Simulation summary

Crystal	Space group	Case	Functional	Surface energy [J/m2]
tetragonal PrZnSbO(1 0 2)	P4/nmm	-	r2SCAN+rVV10	0.8
tetragonal barium copper oxide (BaCu2O2)	I41/amd	(1 0 3) face	r2SCAN+U	0.7